{"compound": "LiO4Br", "system": "nanosheet", "method": "GGA-PBEsol", "electron affinity [eV]": 4.9}